Simulation summary

HSE06 gives interstitial O next to interstitial O in HfO2 [Pca21] (charge -1, spin 1/2, about C1 symmetry, nucleus: Hf with 9 O at 2.03 to 2.85 Å, 2.08 Å from the atom with the most spin) (remark: this charge is never the stable one; the electron may be partly the host's own; the isotropic part lacks core polarization) an A_iso(¹⁷⁷Hf) of -25.5 MHz and a dipolar ¹⁷⁷Hf hyperfine coupling constant T (A∥ = a_iso + 2T) of 0.89 MHz.